DFT results

formula, symmetry, method, shear modulus G [GPa], elastic modulus [GPa]
double perovskite La2MgMnO6, -, r2SCAN+U, 90, 227
Re2SbO6, "C2/c, No. 15", r²SCAN, 100, 249
scheelite-type AgTcO4, I41/a, r2SCAN+rVV10, 17, 47
GeV2O6, "P42/mnm, No. 136", r2SCAN+U, 141, 358
LiCrMo2O8, "P-1, No. 2", r2SCAN+U, 32, 82
AgGa3As2Se2, P-4m2, r²SCAN, 28, 74
HoCoGe, Pnma, r²SCAN, 61, 148
CuAuS3, "C2/c, No. 15", r²SCAN, 10, 27